DFT results

## [WO(C6H4O2)(C6H5O2)(OH)] dissolved in water, octahedral, singlet, ligand bound by 3 phenolic O and 1 phenolic OH, protonated at coordinated phenolic O; ligand, in any protonation state: catecholate
B3LYP-D4/C-PCM with 12 explicit outer waters results
mean bond length from W to the ligand's phenolic O: 1.982 Å
mean bond length from W to the ligand's phenolic OH: 2.329 Å
average W–O(oxo) bond length: 1.722 angstrom
mean W–OH bond distance: 1.854 angstrom
number of solute–outer water hydrogen bonds with the solute as donor: 2
total number of HBs accepted from the outer solvating waters: 2